Computed values

H2 adsorbed on Ru(0001) precovered with 2.9 tmm per nm² (1.02 nm² cell, tmm: trimethylenemethane) was studied in rev-vdW-DF2 (remark: a rough estimate, and no saddle), where its energy to press the molecule through the layer, relative to the gas equals 0.16 eV.

The band of the bend of CH bonded to two C and Ru (mixed with the C-C stretch of CH bonded to two C and Ru; umbrella of CH3 bonded to C; the highest in wavenumber of 5 such; 2 modes per cell) at the reacting site after the step O-H* + Ru(EtCp)(dmpd) → O-Ru(EtCp)* + Hdmpd (dmpd = 2,4-dimethylpentadienyl) on alpha-cristobalite SiO2 (101) surface carrying 4.9 × 10¹⁴ single silanols/cm² (1.6 nm² cell) was studied in DFT-PBEsol (remark: not checked against measurements; the product may have lower forms), where its infrared intensity (per cell, field normal to the surface) equals 0.7 km/mol.

A Ga atom (bonded to 4 O at 1.80 to 1.94 Å) in a-InGaZnO4 (cooling rate 270 K/ps) (defect-free, quenched sample 3) was studied in r²SCAN with semicore states (remark: such values missed their lab check; a learned potential made the glass), where its quadrupole coupling C_Q of ⁷¹Ga equals 22.4 MHz.

Within DFT-PBEsol, one W adatom on W(110) with substitutional Pb at x = 0.25 in the first atomic layer (remark: the same calculation in r2SCAN+rVV10 missed its lab check on metal adatoms; the adatom is metastable, as it's lower once it enters or rearranges the surface; the added element's arrangement is assumed) is found to have an adsorption energy from the free atom (negative if bound) of -6.680 eV.

Randomly distributed substitutional P on Cu sites in copper (Fm-3m) (12.0 per 100 lattice sites, atoms at rest, averaged over directions) was studied in PBEsol + Kubo-Greenwood (remark: not checked against measurements), where its residual resistivity equals 63.3 μΩ cm and its residual resistivity per defect concentration equals 5.3 μΩ cm per % of sites.

Within RPBE on r²SCAN+rVV10 geometries, isolated Cr atom on free-standing monolayer h-BN with a 55-77 Stone-Wales defect (remark: the same calculation in r2SCAN+rVV10 missed its lab check; the atom heals the defect; the highest hop lies on one face, not in the crossing) is found to have an energy relative to the free atom (at the transition state for passing through) of 0.44 eV and an energy relative to an adatom on the pristine sheet (at the transition state for passing through) of 0.30 eV.

the fragmentation of cyclo[C(CH2CH3)(SiCl)CHCHCHCH] into ethylcyclopentadienyl and SiCl (all species adsorbed) on the (011) plane of IrSi (Si termination, axes ordered b < a < c) was studied in harmonic transition-state theory on rev-vdW-DF2 (remark: this method missed its lab check on barriers), where its log10 of the forward rate constant in s⁻¹ (200 °C) equals 7.6, its log10 of the forward rate constant in s⁻¹ (300 °C) equals 8.6, its log10 of the forward rate constant in s⁻¹ (400 °C) equals 9.2 and its log10 of the backward rate constant in s⁻¹ (300 °C, per site at unit coverages) equals 8.7.

Within DFT-PBEsol, the band of the antisymmetric N-H stretch of NH2 bonded to Si (the higher in wavenumber of 2 such; one mode per cell) on amorphous Si3N4 with 4.3 NH2 and 4.3 NH per nm² (1.2 nm² cell) (remark: not checked against measurements; one small patch, and a learned potential made the glass) is found to have an infrared intensity (per cell, field normal to the surface) of 4.0 km/mol.

the gas-phase reaction Mo(cyclo[CH2CHCHCHCHCHCH])(CO)2 + B(OH)(OSiH3)2 → MoH(cyclo[CH2CHCHCHCHCHCH])(OB(OSiH3)2)(CO)2 (second reactant: a molecular model of boron's hydroxyl; surface modeled: silica) was studied in transition-state theory with Eckart tunneling on PW6B95-D3(BJ)//ωB97X-D3(BJ) (remark: not checked against measurements), where its log10 of the rate constant in cm³ molecule⁻¹ s⁻¹ (100 °C, high-pressure limit) equals -17.5, its log10 of the rate constant in cm³ molecule⁻¹ s⁻¹ (200 °C, high-pressure limit) equals -17.3, its log10 of the rate constant in cm³ molecule⁻¹ s⁻¹ (300 °C, high-pressure limit) equals -17.1 and its log10 of the rate constant in cm³ molecule⁻¹ s⁻¹ (400 °C, high-pressure limit) equals -16.9.

Ge–H bond oxidation in GeH(GeH3)2-H (germanium cluster model) by aqueous H2O2 (3 further explicit waters, etchant at 1 mol/L, one-step oxidation) was studied in LC-ωPBE-D3(BJ)/SMD//B3LYP-D4 (remark: this method missed its lab check), where its Gibbs energy of the reactant complex relative to the separated reactants (25 °C) equals 26.6 kJ/mol, its Gibbs energy of the transition state relative to the separated reactants (Ge-O forms, H-O forms, Ge-H breaks, O-O breaks and 4 H transfers, 25 °C) equals 181.5 kJ/mol and its Gibbs energy of the product complex relative to the separated reactants (25 °C) equals -338.5 kJ/mol.

a wurtzite GaN(0001) capacitor with W-terminated WN(0001) electrodes under short-circuit boundary conditions (8 cation planes thick, NiAs-type WN strained to fit the film, single domain, planes counted from the interface that the polarization points away from) was studied in r²SCAN+rVV10 (remark: not checked against measurements; an interface reacted), where its mean cation Bader charge in cation plane 1 equals 1.57 e, its mean cation Bader charge in cation plane 2 equals 1.61 e, its mean cation Bader charge in cation plane 3 equals 1.62 e, its mean cation Bader charge in cation plane 4 equals 1.62 e, its mean cation Bader charge in cation plane 5 equals 1.62 e and its mean cation Bader charge in cation plane 6 equals 1.62 e.

a silicon dangling bond back-bonded to three oxygen atoms near the interface of SiO2 with Si0.5Ge0.5(001) coherently strained to Si (3.6 Å into the amorphous SiO2 from interface 2, total charge 0, reaction: Si• + H2O → Si-OH + H) was studied in LC-ωPBE + transition-state theory with a kT/h prefactor (remark: one path at one site in one model; an end point may not be fully relaxed; more than one step, with one saddle converged; the path dips below its end; not checked against measurements), where its log10 of the zero-point-corrected reverse rate per second (at 125 °C) equals -0.7 and its log10 of the zero-point-corrected reverse rate per second (at 400 °C) equals 5.1.

The point defect Va_Mo in 2H-moly disulfide (net spin 0 μB at charge 0 and 1 μB at charge -1) was studied in DFT-r2SCAN (remark: the spin is unsure; may be a broken-symmetry spin state; such barriers missed their lab check, and real ones can be far lower), where its classical capture barrier from the configuration-coordinate curves (hole capture at charge -1) equals 0.00 eV and its Marcus capture barrier (hole capture at charge -1) equals 0.00 eV.

The reaction [C6H6N]H* + Hf(NMe2)4 → [C6H6N]Hf(NMe2)3* + HNMe2 (Hf(NMe2)4 = tetrakis(dimethylamido)hafnium) at a full inhibitor layer of aniline (bound by aniline → aniline*; 1.8 per nm²) on clean Pt(111) (1.67 nm² cell) was studied in r²SCAN+rVV10, where its reacting H-N distance at the transition state (shorter of two) equals 1.25 Å, its reacting H-N distance at the transition state (longer of two) equals 1.35 Å, its reacting Hf-N distance at the transition state (shorter of two) equals 2.18 Å and its reacting Hf-N distance at the transition state (longer of two) equals 2.56 Å.

the Σ19 [1-10] symmetric tilt grain boundary with (331) boundary planes in RhAl (CsCl structure) was studied in DFT-r2SCAN, where its radius of the largest interstitial hole, to the nearest nucleus equals 2.16 Å.

Within DLPNO-CCSD(T)/CBS//B3LYP-D4 plus ωB97M-V/SMD solvation, the hydrolysis of the Si–H bond of the silicon cluster model SiH(SiH3)2-H in water (4 further explicit waters, in pure water, associative path) (remark: this method missed its lab check; in ωB97M-V/SMD it lies below a neighboring minimum, so is no barrier from that side) is found to have a Gibbs energy of the first transition state relative to the separated reactants (Si-O forms and 2 H transfers, 25 °C) of 132.8 kJ/mol.